Computed values

hexagonal TaN (P-62m), vacancy-mediated potassium diffusion, substitutional on the Ta site, paired with V_Ta | RPBE on r²SCAN geometries (remark: not checked against measurements; may not be converged with the cell's size) | E<sub>b</sub>(solute–vacancy), with E<sub>b</sub> > 0 for attraction 0.95 eV
orthorhombic TiSi (Pnma), vacancy-mediated chromium diffusion, substituting for Ti, with an Ti vacancy partner, cell setting b < c < a | RPBE on r²SCAN geometries (remark: not checked against measurements) | E<sub>b</sub>(solute–vacancy), with E<sub>b</sub> > 0 for attraction 0.21 eV
hexagonal NbSi<sub>2</sub> (P6<sub>2</sub>22), vacancy-mediated scandium diffusion, substitutional on the Nb site, paired with V_Nb | RPBE on r²SCAN geometries (remark: not checked against measurements) | E<sub>b</sub>(solute–vacancy), with E<sub>b</sub> > 0 for attraction 0.14 eV
cubic PtAl<sub>2</sub> (Fm-3m), vacancy-mediated silver diffusion, substitutional on the Al site, paired with V_Al | r2SCAN (remark: not checked against measurements) | E<sub>b</sub>(solute–vacancy), with E<sub>b</sub> > 0 for attraction 0.07 eV
hexagonal TaSi<sub>2</sub> (P6<sub>2</sub>22), vacancy-mediated beryllium diffusion, substitutional on the Si site, paired with V_Si | PBEsol on r²SCAN geometries (remark: not checked against measurements) | E<sub>b</sub>(solute–vacancy), with E<sub>b</sub> > 0 for attraction -0.08 eV
OsAl (Pm-3m), In migration by the vacancy mechanism, on Al's site, paired with a vacancy of Al | optB86b-vdW on r²SCAN geometries (remark: not checked against measurements; in the lowest pair an atom of Os has filled the Al vacancy and left its own site empty) | E<sub>b</sub>(solute–vacancy), with E<sub>b</sub> > 0 for attraction 0.61 eV
cubic RuTi (Pm-3m), vacancy-mediated lanthanum diffusion, substitutional on the Ti site, paired with V_Ti | optB86b-vdW on r²SCAN geometries (remark: not checked against measurements) | E<sub>b</sub>(solute–vacancy), with E<sub>b</sub> > 0 for attraction 0.61 eV
cubic RuSi (Pm-3m), vacancy-mediated iridium diffusion, substitutional on the Ru site, paired with V_Ru | optB86b-vdW on r²SCAN geometries (remark: not checked against measurements) | E<sub>b</sub>(solute–vacancy), with E<sub>b</sub> > 0 for attraction 0.22 eV